Calculated properties

[r2SCAN meta-GGA] Sm2GeB2O8(100) slab [No. 60] (remark: 4f levels left out): valence band maximum below the vacuum level = 6.96 eV
[r2SCAN+rVV10] YScO3(121) slab [No. 62]: valence band maximum below the vacuum level = 6.44 eV
[r2SCAN meta-GGA] Mg2CdSe3(110) slab [No. 36]: valence band maximum below the vacuum level = 6.49 eV
[r2SCAN meta-GGA] Hg2Cd2ZnTe5(100) slab [No. 5]: valence band maximum below the vacuum level = 5.16 eV
[r2SCAN+rVV10] Zn2BeO3(010) slab [No. 9]: valence band maximum below the vacuum level = 6.60 eV
[r2SCAN+U+rVV10] Ag2MoO4(110) slab [No. 227]: valence band maximum below the vacuum level = 6.23 eV
[r2SCAN+rVV10] beta-Al2Te3(001) slab: valence band maximum below the vacuum level = 5.23 eV
[r2SCAN+rVV10] SrSi2B2O8(101) slab [No. 2]: valence band maximum below the vacuum level = 7.65 eV
[r2SCAN+rVV10] α-GaGeTe(0001) slab: valence band maximum below the vacuum level = 5.20 eV
[r2SCAN meta-GGA] Sr3Bi2O [Pbam], (010) surface: valence band maximum below the vacuum level = 1.80 eV
[r2SCAN+rVV10] Na2PdBr6(10-2) slab [No. 14]: valence band maximum below the vacuum level = 6.92 eV
[r2SCAN meta-GGA] cubic CaF2(111) slab: valence band maximum below the vacuum level = 8.51 eV; vs experiment: CaF2 (Fm-3m): ionisation energy = 11.96 eV (printed as work function, Fermi energy plus half the gap)
[r2SCAN+rVV10] Te2SeO7(010) slab [No. 31]: valence band maximum below the vacuum level = 8.40 eV
[r2SCAN+rVV10] Cd2Si2AsP3 [C2], (101) surface: valence band maximum below the vacuum level = 5.52 eV
[r2SCAN meta-GGA] MgAl2S4(001) slab [No. 74]: valence band maximum below the vacuum level = 7.09 eV
[r2SCAN+rVV10] BaAg2S2(10-11) slab [No. 164]: valence band maximum below the vacuum level = 4.17 eV